Computed values

According to PET-MAD-S 1.6 (machine-learned potential), Li3N [P6/mmm] (-1.5% biaxial strain in the (10-10) plane) has an energy relative to the unstrained cell of 2.060 meV/atom and a mean in-plane stress, positive in tension of -1.971 GPa. According to PET-MAD-S 1.6 (machine-learned potential), Mo2W3 [Fmmm, #69] ((001) biaxial strain, ε = -2%) has an energy relative to the unstrained cell of 16.78 meV/atom and a mean in-plane stress, positive in tension of -8.635 GPa. According to MACE-MPA-0+D3(BJ) (machine-learned potential), TiZrPb2O6 [R3m, #160] ((0001) biaxial strain, ε = +0.5%) has an energy relative to the unstrained cell of 0.585 meV/atom and a mean in-plane stress, positive in tension of 1.361 GPa. At the DFT-PBEsol level, AlGaIn2P4 [Cm, #8] ((001) biaxial strain, ε = -2%) shows an energy relative to the unstrained cell of 7.515 meV/atom and a mean in-plane stress, positive in tension of -2.694 GPa. According to WC, TaNbP2 [Imm2] (+4.5% uniaxial strain along [010], other dimensions held) has an energy relative to the unstrained cell of 32.69 meV/atom and a uniaxial stress, positive in tension of 14.22 GPa. According to DFT-PBEsol, Pt2SrAs2 [P4/nmm, #129] (+3% equibiaxial strain in (001), other strain components zero) (remark: doubtful) has an energy relative to the unstrained cell of 23.85 meV/atom. According to MACE-MPA-0 (machine-learned potential), famatinite Cu3SbS4 (+1.5% equibiaxial strain in (001), other strain components zero) has an energy relative to the unstrained cell of 3.572 meV/atom and a mean in-plane stress, positive in tension of 1.852 GPa. At the rigid-ion Morse (force field) level, BaSrZr2O6 [Imm2] (+2.4% uniaxial strain along [001]) shows an energy relative to the unstrained cell of 5.810 meV/atom and a uniaxial stress, positive in tension of 5.360 GPa.